Calculated properties

Calculations on CdZn3Pb2O8 (space group #166) with DFT (PBEsol) yield a bulk elastic modulus of 142 GPa.